Simulation summary

Crystal  Space group  System  Method  Remark  Result
GeSe$_{4}$Sn  P$\bar{4}$2c, no. 112  neutral tin antisite on the germanium site, 24-atom cell  GGA-PBEsol  -  calculated widest gap near the Fermi level 0.308 eV; calculated gap between filled and empty levels 0.308 eV
RbSbTe$_{2}$  R3m, no. 160  neutral antimony interstitial, 28-atom cell  HSE  doubtful  calculated widest gap near the Fermi level 0.470 eV
PtS$_{2}$Se$_{2}$Ti  Pm, no. 6  neutral platinum vacancy, 24-atom cell  r2SCAN+rVV10  -  calculated widest gap near the Fermi level 0.643 eV; calculated gap between filled and empty levels 0.643 eV
CuSeO4  C2/c  Nb substituting for Se, 1 in 6  HSE  doubtful  calculated widest gap near the Fermi level 2.655 eV